First-principles data

When a single Ti adatom on monolayer WSe2 under 3% of biaxial tension is calculated with r2SCAN+rVV10, the distance to the nearest Se atom (at the easiest hop's saddle) is 2.57 Å, the height above the clean surface's outermost atom (at the easiest hop's saddle) is 1.92 Å, the Bader charge (at the easiest hop's saddle) is 0.69 e and the magnitude of its Hirshfeld spin moment (at the easiest hop's saddle) is 2.88 μB.